Simulation summary

Crystal; Case; Method; Remark; Result
wz-AlN with Sc on 50% of all cation sites, added plane by plane to adjacent (0001) layers; zero stress, Al24Sc24N48 supercell, homogeneous polarization switching via the layered hexagonal phase; LDA; not checked against measurements; "energy barrier to polarisation reversal, ΔEb 15.8 meV per formula unit; total energy change on polarization reversal with the dopant configuration frozen 0.0 meV per formula unit"
wz-Al0.67Sc0.33N with Ge and compensating vacancies on 6.25% and 2.08% of the cation lattice sites, respectively; stress-free, single Al28Sc16Ge3N48 special quasirandom structure, collective polarization reversal through the hexagonal-BN-like intermediate; r2SCAN+rVV10; not checked against measurements; "energy barrier to polarisation reversal, ΔEb 102.6 meV per formula unit; total energy change on polarization reversal with the dopant configuration frozen -1.2 meV per formula unit; Ps = ΔP/2 along the c axis 108.7 μC cm⁻²"
vacancy-compensated Mn-doped Pca2₁ ZrO2, Mn on 6.25% of cation sites and vacancies on 3.12% of O sites; unstressed, one Zr30Mn2O62 SQS, uniform polarization inversion, polar → tetragonal → reversed polar; r²SCAN; "not checked against measurements; probably an upper bound"; energy barrier to polarisation reversal, ΔEb 28.0 meV per formula unit
wurtzite AlN with Mg on 8.33% of the cation sites and Hf on 8.33% of the cation sites; stress-free, one quasi-random Al40Mg4Hf4N48 cell, lowest unconstrained path found for polarization reversal in 48 formula units; r²SCAN; not checked against measurements; energy barrier to polarisation reversal, ΔEb 80.2 meV per formula unit
vacancy-compensated Y-doped Pca2₁ ZrO2, Y on 6.25% of cation sites and vacancies on 1.56% of O sites; (111) thin film, in-plane biaxial strain +1%, one Zr30Y2O63 quasirandom supercell, homogeneous ferroelectric switching along the polar/spacer layer-exchange path; HSE06 on r2SCAN+rVV10 geometries; not checked against measurements; energy barrier to polarisation reversal, ΔEb 24.9 meV per formula unit
boron-doped wurtzite Al0.67Sc0.33N (8.33% of cation sites); (0001) layer under equibiaxial strain of -3%, one Al28Sc16B4N48 special quasi-random cell, domain-wall-free polarity inversion through the h-BN-like layered structure; PBEsol; not checked against measurements; "energy barrier to polarisation reversal, ΔEb 304.0 meV per formula unit; total energy change on polarization reversal with the dopant configuration frozen 13.7 meV per formula unit"
polar orthorhombic (Pca21) ZrO2 with Ge on 6.25% of the cation sites; (001) film at -3% biaxial strain, one quasi-random Zr30Ge2O64 cell, uniform polarization reversal with oxygen crossing the cation planes, through Pbcm; HSE06 on r2SCAN+rVV10 geometries; not checked against measurements; energy barrier to polarisation reversal, ΔEb 131.8 meV per formula unit
vacancy-compensated Al-doped Pca2₁ Hf0.5Zr0.5O2, Al on 6.25% of cation sites and vacancies on 1.56% of O sites; (001) thin film, in-plane biaxial strain -1%, one Hf15Zr15Al2O63 quasirandom supercell, homogeneous ferroelectric switching along the polar/spacer layer-exchange path; LDA; not checked against measurements; "energy barrier to polarisation reversal, ΔEb 36.3 meV per formula unit; total energy change on polarization reversal with the dopant configuration frozen 29.4 meV per formula unit; Ps = ΔP/2 along the c axis 47.2 μC cm⁻²"